compound & symmetry & theory & result \\
\hline
BiZnO2F & P2_1/m & r2SCAN+rVV10 & calculated least direct gap slope with log volume 1.56 eV; hydrostatic bulk modulus 36.5 GPa \\
YMnW2O8 & P1 & r2SCAN+U & calculated least direct gap slope with log volume 1.13 eV; log moment slope with log volume 0.05; hydrostatic bulk modulus 87.8 GPa \\
Cr2MoO8 & Cmm2 & r2SCAN+U+rVV10 & calculated least direct gap slope with log volume 2.78 eV; log moment slope with log volume -0.10; hydrostatic bulk modulus 37.7 GPa \\
CuSbBO5 & C2/c & DFT-r2SCAN & calculated least direct gap slope with log volume 0.85 eV; log moment slope with log volume 0.02; hydrostatic bulk modulus 119 GPa \\
CsGaHP3O10 & C2 & DFT-r2SCAN & calculated least direct gap slope with log volume -8.18 eV; hydrostatic bulk modulus 69.9 GPa \\
CuTaO3 & R-3 & DFT-r2SCAN & calculated least direct gap slope with log volume 1.30 eV; hydrostatic bulk modulus 86.2 GPa \\
Mo3Se2S4 & P-6m2 & r2SCAN+rVV10 & calculated least direct gap slope with log volume -1.58 eV; hydrostatic bulk modulus 35.5 GPa \\
Au3NbTe4 & P-43m & r2SCAN+rVV10 & calculated least direct gap slope with log volume 0.14 eV; hydrostatic bulk modulus 33.5 GPa \\